Simulation summary

triclinic Ge₅Se₃Sn₂Te₄ in No. 1, neutral Te_Sn center (next to 1 Se and 5 Te), 28-atom supercell, referenced to the pure elements by mBEEF (remark: doubtful: it includes the strain energy of another functional's geometry) -> defect formation enthalpy ΔH_f 0.79 eV
trigonal AlCo₈Nb₃ in No. 156 by PBEsol -> D(E) averaged from about 0.4 eV below to about 0.4 eV above E_F 1.315 states/eV per atom, near-E_F spin polarization -6.84 %, maximum local spin moment 0.491 μB
cubic AlMgNiPt in No. 216, neutral Al_Ni center, 32-atom host supercell by r²SCAN -> mean outward NN displacement Δr around the defect 0.089 Å, maximum displacement of a host atom from its unrelaxed position 0.094 Å
tetragonal Cs₃I₅Mn in No. 140, Na_Cs center (10-fold site), substituted fraction x = 1/12 by r²SCAN -> calculated max. energy gap near E_F 3.038 eV, calculated HOMO-LUMO energy gap ΔE_HL 3.038 eV
Li2MnSiO4 in Pmn21, Bi substituting for Mn, 1 in 4 by vdW-DF-cx -> net spin magnetisation per cell 16 μB, maximum local spin moment 4.468 μB
tetragonal GeIn₂STe₂(1 1 0) slab in No. 107, d_slab = 11.8 Å by HISS -> calculated band gap 0.00 eV
hexagonal Fe₃SiV₂(10-10) slab in No. 194, d_slab = 12.0 Å by MACE-MPA-0 (machine-learned potential) -> specific surface energy 2.71 J m⁻²
V3PO7 in R3m by HSE06 -> maximum local spin moment 1.636 μB